First-principles data

We ran HSE06 on r2SCAN geometries on an O atom (neighbours Zn at 1.97 Å (which has 3 O), Zn at 2.00 Å (4 O), Zn at 2.09 Å (4 O), In at 2.10 Å (5 O); 2.43 Å from the defect) at an O vacancy (charge 0; the missing O was bonded to 2 In and 2 Zn; nearest metals Zn at 1.7 Å, In at 2.0 Å, Zn at 2.3 Å, In at 2.5 Å and In at 3.2 Å) in amorphous InGaZnO_x (In/Ga/Zn molar ratio 3/1/2) (remark: such values missed their lab check; a learned potential made the glass; it may ionize in a larger cell; the sign means little, as η is near 1) and found that its ¹⁷O QCC (C_Q) is 2.45 MHz and its electric field gradient asymmetry parameter is 1. We ran r2SCAN meta-GGA on an O atom (bonded to 1 In, 1 Ga and 2 Zn; 2.86 Å from the defect) at interstitial H (charge -1; as H on metal; nearest metals Ga at 1.6 Å, Zn at 2.0 Å, Zn at 2.4 Å, Ga at 3.1 Å and Zn at 3.1 Å) in non-crystalline InGaZnO4 formed by cooling at 3 kelvin per picosecond (remark: such values missed their lab check; a learned potential made the glass; usually not the lowest form at this charge) and found that its ¹⁷O QCC (C_Q) is -2.64 MHz and its electric field gradient asymmetry parameter is 0.53. When an O atom (bonded to 2 Ga and 1 Zn; 2.82 Å from the defect) at an O vacancy (charge +2; the missing O was bonded to 1 Ga and 2 Zn; nearest metals Ga at 2.3 Å, Zn at 2.9 Å, Ga at 2.9 Å, Zn at 2.9 Å and Ga at 3.3 Å) in amorphous Ga-Zn oxide (Ga:Zn = 5:1) is calculated with HSE06 on r2SCAN geometries (remark: such values missed their lab check; a learned potential made the glass; the sign means little, as η is near 1), the ¹⁷O QCC (C_Q) is 4.93 MHz. We ran HSE06 on r2SCAN geometries on an O atom (bonded to 2 In and 1 Zn; 1.74 Å from the defect) at interstitial H (charge +1; as a hydroxyl; nearest metals Ga at 2.3 Å, Zn at 2.5 Å, Zn at 2.9 Å, In at 3.0 Å and In at 3.1 Å) in amorphous In-Ga-Zn oxide (In:Ga:Zn = 2:2:1) (remark: such values missed their lab check; a learned potential made the glass) and found that its ¹⁷O QCC (C_Q) is 3.09 MHz. When an O atom (bonded to 1 Ga and 2 Zn; 3.82 Å from the defect) at an O vacancy (charge 0; the missing O was bonded to 1 Ga and 2 Zn; nearest metals Ga at 1.5 Å, Zn at 1.6 Å, Zn at 2.6 Å, Ga at 2.9 Å and Zn at 3.7 Å) in amorphous InGaZnO_x (In/Ga/Zn molar ratio 1/3/6) is calculated with LAK on r2SCAN geometries (remark: such values missed their lab check; a learned potential made the glass; includes a lasting rearrangement of the glass), the ¹⁷O QCC (C_Q) is 4.37 MHz. When an O atom (bonded to 1 In and 4 Zn; 2.91 Å from the defect) at an O vacancy holding one H (charge -1; as H on metal; the missing O was bonded to 1 In and 3 Zn; nearest metals Zn at 2.0 Å, Zn at 2.1 Å, Zn at 2.4 Å, In at 2.5 Å and Zn at 3.1 Å) in indium zinc oxide (amorphous, 1 In per 3 Zn) is calculated with HSE06 on r2SCAN geometries (remark: such values missed their lab check; a learned potential made the glass; it may ionize in a larger cell; metals trap two of the electrons, and in HSE06 such forms are almost never as stable as charge +1; includes a lasting rearrangement of the glass), the ¹⁷O QCC (C_Q) is 1.83 MHz. When an O atom (bonded to 4 In; 3.60 Å from the defect) at an O vacancy (charge +2; the missing O was bonded to 3 In; nearest metals In at 2.3 Å, In at 2.5 Å, In at 2.6 Å, In at 2.6 Å and Ga at 3.5 Å) in amorphous In-Ga oxide (In:Ga = 3:1) is calculated with LAK on r2SCAN geometries (remark: such values missed their lab check; a learned potential made the glass; the sign means little, as η is near 1), the ¹⁷O QCC (C_Q) is -3.09 MHz. When an O atom (bonded to 1 In and 2 Ga; 3.64 Å from the defect) at interstitial H (charge -1; as a hydroxyl; nearest metals Ga at 2.3 Å, Zn at 2.3 Å, In at 2.6 Å, Ga at 2.8 Å and Ga at 3.0 Å) in amorphous InGaZnO_x (In/Ga/Zn molar ratio 1/2/1) is calculated with r2SCAN meta-GGA (remark: such values missed their lab check; a learned potential made the glass; it may ionize in a larger cell; metals trap two of the electrons, and in HSE06 such forms are almost never as stable as charge +1), the ¹⁷O QCC (C_Q) is 3.78 MHz and the electric field gradient asymmetry parameter is 0.85. We ran HSE06 on r2SCAN geometries on an O atom (bonded to 2 Ga and 1 Zn; 2.84 Å from the defect) at an O vacancy holding one H (charge -1; as H on metal; the missing O was bonded to 3 Ga; nearest metals Ga at 1.8 Å, Ga at 1.9 Å, Ga at 2.3 Å, Zn at 3.1 Å and Zn at 3.2 Å) in gallium zinc oxide (amorphous, 1 Ga per 1 Zn) (remark: such values missed their lab check; a learned potential made the glass; metals trap two of the electrons, and in HSE06 such forms are almost never as stable as charge +1) and found that its ¹⁷O QCC (C_Q) is 5.96 MHz. When an O atom (bonded to 2 In and 2 Zn at 2.04 to 2.15 Å) in amorphous InGaZnO_x (In/Ga/Zn molar ratio 2/1/3) (pristine, quenched model 2) is calculated with HSE06 on r2SCAN geometries (remark: such values missed their lab check; a learned potential made the glass), the ¹⁷O QCC (C_Q) is -3.06 MHz. We ran LAK on r2SCAN geometries on an O atom (bonded to 2 In and 1 Ga at 1.81 to 2.12 Å) in amorphous InGaZnO_x (In/Ga/Zn molar ratio 2/1/1) (pristine, quenched model 6) (remark: such values missed their lab check; a learned potential made the glass) and found that its ¹⁷O QCC (C_Q) is 5.08 MHz. We ran r2SCAN meta-GGA on an O atom (bonded to 2 In, 1 Ga and 1 Zn at 1.88 to 2.31 Å) in amorphous InGaZnO_x (In/Ga/Zn molar ratio 5/1/6) (pristine, quenched model 4) (remark: such values missed their lab check; a learned potential made the glass) and found that its ¹⁷O QCC (C_Q) is -2.42 MHz and its electric field gradient asymmetry parameter is 0.21.